Compound & Space group & Case & Functional & Result & measured \\
\hline
Li2CdIn & F-43m & - & DFT (r2SCAN) & mass density 5.272 g/cm³; ⟨dNN⟩ 2.911 Å; a-axis length 6.722 Å; mean distance between the cadmium site and the 8 closest atoms 2.911 Å & - \\
MgHgSe2 & P3m1 & - & hybrid DFT (HSE06) & mass density 5.688 g/cm³; ⟨dNN⟩ 2.616 Å; a-axis length 4.304 Å; unit-cell edge length c 13.93 Å; mean distance between the selenium site and the 4 closest atoms 2.629 Å & - \\
RbBeSb & P-6m2 & - & DFT (r2SCAN) & mass density 4.001 g/cm³; ⟨dNN⟩ 2.893 Å; a-axis length 4.241 Å; unit-cell edge length c 5.762 Å; mean distance between the antimony site and the 3 closest atoms 2.449 Å & - \\
ZnGaPO & Pca21 & - & DFT (r2SCAN) & mass density 4.839 g/cm³; ⟨dNN⟩ 2.060 Å; a-axis length 6.087 Å; lattice constant b 7.009 Å; unit-cell edge length c 5.859 Å; mean distance between the phosphorus site and the 4 closest atoms 2.319 Å & - \\
MgZnTe2 & P-4m2 & (1,1) superlattice & DFT (r2SCAN) & mass density 4.596 g/cm³; ⟨dNN⟩ 2.699 Å; a-axis length 4.432 Å; unit-cell edge length c 6.343 Å; Zn–neighbour distance averaged over the 4 closest atoms 2.671 Å; Mg–neighbour distance averaged over the 4 closest atoms 2.781 Å & - \\
Hf2PbSiO8 & Cmm2 & - & DFT (r2SCAN) & mass density 8.604 g/cm³; ⟨dNN⟩ 1.923 Å; a-axis length 6.641 Å; lattice constant b 6.682 Å; unit-cell edge length c 6.265 Å; mean distance between the lead site and the 6 closest atoms 2.164 Å & - \\
La2PdGa & Amm2 & - & DFT-PBEsol & mass density 7.391 g/cm³; ⟨dNN⟩ 2.830 Å; a-axis length 4.358 Å; lattice constant b 4.439 Å; unit-cell edge length c 10.55 Å; mean distance between the palladium site and the 2 closest atoms 2.639 Å & - \\
Cu2S & C2/m & - & rVV10 & mass density 5.710 g/cm³; ⟨dNN⟩ 2.316 Å & Cu2S (P21/c): density = 5.8 g/cm³ (given as specific gravity) \\
RbScTe2 & R-3m & - & DFT (r2SCAN) & mass density 4.652 g/cm³; ⟨dNN⟩ 3.137 Å; a-axis length 4.338 Å; unit-cell edge length c 25.34 Å; mean distance between the rubidium site and the 6 closest atoms 3.623 Å & - \\
Cd6SSe2Te3 & Pm & - & DFT (r2SCAN) & mass density 5.527 g/cm³; ⟨dNN⟩ 2.667 Å; a-axis length 7.703 Å; lattice constant b 4.464 Å; unit-cell edge length c 10.90 Å; conventional unit-cell parameter β 90.36 ° & - \\
Ca2Si & Fm-3m & +3% [001] uniaxial strain & DFT (r2SCAN) & mass density 1.910 g/cm³; ⟨dNN⟩ 3.127 Å; minimum first-shell coordination distance d_min of Ca 3.127 Å; longest Ca bond length in the first coordination shell 3.127 Å; average transverse strain -0.390 % & unstrained Ca2Si (Pnma): density = 2.12 g/cm³ (X-ray density) \\
MgSnF6 & R-3 & - & DFT (r2SCAN) & mass density 3.980 g/cm³; ⟨dNN⟩ 1.971 Å; unit-cell edge length c 13.75 Å; mean distance between the magnesium site and the 6 closest atoms 1.980 Å & a = 5.31, c = 13.58 Å (LiSbF6 type) \\